According to HSE06, the tetragonal LaCaSe2 (001) surface (space group I41/amd) (14.8 Å film) (remark: doubtful: it includes the strain energy of another functional's geometry) has a surface energy of 0.5 J/m2.

At the HSE12s level, the triclinic NbTa4Ti2 (010) surface (space group P-1) (6.1 Å film) (remark: doubtful: it includes the strain energy of another functional's geometry) shows a surface energy of 2.6 J/m2.

According to PET-MAD-S 1.6 (machine-learned potential), the trigonal Ca2RaSb2 (11-20) surface (space group P-3m1) (10.3 Å film) has a surface energy of 0.6 J/m2.

According to optB88-vdW, the monoclinic Hf5ScC6 (010) surface (space group C2/m) (14.7 Å film) (remark: doubtful: it includes the strain energy of another functional's geometry) has a surface energy of 3.7 J/m2.

At the LDA level, the (100) surface of ZnIn2GeN4 (space group I-42m) (9.5 Å film) (remark: doubtful: it includes the strain energy of another functional's geometry) shows a surface energy of 2.6 J/m2.

According to MACE-MPA-0 (machine-learned potential), the monoclinic Au5Pd7 (100) surface (space group C2/m) (19.2 Å film) has a surface energy of 1.2 J/m2.

According to r2SCAN, the monoclinic Tl3SeF (010) surface (space group P21/m) (8.5 Å film) has a surface energy of 0.2 J/m2.

According to HISS, the tetragonal Nb2ZrN (101) surface (space group P4/nmm) (9.4 Å film) (remark: doubtful: it includes the strain energy of another functional's geometry) has a surface energy of 2.6 J/m2.

At the PBEsol+D3 level, the orthorhombic BaHOBr (010) surface (space group Pnma) (8.6 Å film) (remark: doubtful: it includes the strain energy of another functional's geometry) shows a surface energy of 0.4 J/m2.

At the PBEsol level, the tetragonal Cu2Pt3 (110) surface (space group P4/m) (17.2 Å film) shows a surface energy of 2.2 J/m2.

According to MACE-MPA-0 (machine-learned potential), the (11-20) surface of Al4P2AsSb (space group P3m1) (4.0 Å film) has a surface energy of 0.5 J/m2.

According to LDA, the monoclinic Al2MgBa2As4 (010) surface (space group C2/m) (8.1 Å film) (remark: doubtful: it includes the strain energy of another functional's geometry) has a surface energy of 0.9 J/m2.